the dissociation of adsorbed SiFI2 into adsorbed SiI2 and F on Mo/Si-terminated tetragonal MoSi2(110) was studied in r2SCAN+rVV10//rev-vdW-DF2 (remark: the same calculation in rev-vdW-DF2 missed its lab check), where its intrinsic activation energy of the surface step, from the adsorbed reactant equals 1.52 eV.

Within optB88-vdW//rev-vdW-DF2, the decomposition of surface-bound CHCHC to surface-bound CHCC and H on Si-terminated ZrSi2(021) (c < a < b) (remark: the same calculation in rev-vdW-DF2 missed its lab check; a much lower path may exist) is found to have an intrinsic activation energy of the surface step, from the adsorbed reactant of 1.52 eV.

Within RPBE//rev-vdW-DF2, the reaction CH3CH2I* → CH2CH2I* + H* on Rh(111) precovered with 9.9 CO per nm² (1.01 nm² cell) (remark: the reactant is unbound in this method, so this means little) is found to have an intrinsic activation energy of the surface step, from the adsorbed reactant of 1.95 eV.

the elementary step N(CH3)2* → CH3N* + CH3* on the Al-terminated D0₂₃-ZrAl3(110) slab was studied in RPBE//rev-vdW-DF2, where its intrinsic activation energy of the surface step, from the adsorbed reactant equals 2.15 eV.

the reaction HCOOH* → CHOH* + O* on Mo(110) precovered with 2.9 (CH3)3CN per nm² (1.75 nm² cell) was studied in r2SCAN+rVV10//rev-vdW-DF2 (remark: the same calculation in rev-vdW-DF2 missed its lab check on clean surfaces' barriers), where its intrinsic activation energy of the surface step, from the adsorbed reactant equals 0.40 eV and its activation barrier for the back reaction starting from separately adsorbed products equals 1.88 eV.

Si2H6* dissociation into SiH3SiH2* + H* on the Ru(0001) surface at an acac coverage of 2.5 nm⁻² (1.59 nm² cell, acac: acetylacetonate) was studied in RPBE//rev-vdW-DF2 (remark: an adsorbate has partly split; an adsorbed state may be short-lived; it may split as it lands; the top lies below the separated reactants or products), where its intrinsic activation energy of the surface step, from the adsorbed reactant equals -0.13 eV.

Within rev-vdW-DF2, the reaction Hf(CH3O)(MeCp)2(NH2)* → Hf(MeCp)2(NH2)* + CH3O* on Hf/N-terminated HfN(100) (remark: this method missed its lab check) is found to have an intrinsic activation energy of the surface step, from the adsorbed reactant of 1.19 eV.

Within RPBE//rev-vdW-DF2, the reaction SiF* → F* + Si* on Si-terminated tetragonal WSi2(112) precovered with 4.8 Cl per nm² (1.24 nm² cell) is found to have an intrinsic activation energy of the surface step, from the adsorbed reactant of 1.57 eV and a transition-state destabilization relative to the clean surface, both energies referenced to the gas (positive = less stable) of 0.86 eV.